DFT (r2SCAN) predicts that tetragonal Zr8Al (space group I4/mmm, No. 139) has a mean imaginary part of the interband dielectric function from 800 to 2500 nm of 60.
DFT (r2SCAN) predicts that hexagonal Ti3Ni3GeSi2 (space group P-62m, No. 189) has a mean imaginary part of the interband dielectric function from 800 to 2500 nm of 32.